Calculated properties

hexagonal MgSc6Sn in P-6m2 by DFT-HSE06 => computed bandgap energy 0.00 eV